formula, space group, functional, result
calcium rhodium iridium arsenide Ca2Rh3IrAs4, #115, DFT (r2SCAN), states at the Fermi level 0.43 per eV per atom
AgVTeO6, #163, DFT (r2SCAN), field gradient Vzz (Te) 1.56 ×10²¹ V/m²; field gradient's asymmetry (Te) 0.00; field gradient Vzz (O) 7.79 ×10²¹ V/m²; field gradient's asymmetry (O) 0.67; quadrupole coupling size (O) 4.82 MHz; highest NQR line (O) 1.35 MHz